## CCH$_2$CHCH(O)CHC* → CHCH(O)CHC* + CH$_2$C* on Ru(0001)
rev-vdW-DF2 results
remark: not checked against measurements
surface reaction energy ΔE, each adsorbate in its own cell: 0.01 eV

## L21 Ni$_2$NbAl, r2SCAN-relaxed structure
HSE06 results
remark: the lattice has imaginary phonons at 295 K in one or more functionals
⟨v$_F$⟩: 5.27 ×10⁵ m/s

## A15 Nb$_3$Te, r2SCAN-relaxed structure
r²SCAN + Boltzmann transport with a constant relaxation time results
remark: this method missed its lab check on Hall coefficients for a constant mean free path
normal Hall coefficient at 295 K (low field, negative for n-type conduction): -3.81 ×10⁻¹⁰ m³/C

## La$_6$Pd$_{13}$Zn$_4$ in Im$\bar{3}$m, #229
r2SCAN results
unit-cell edge length a: 9.713 angstrom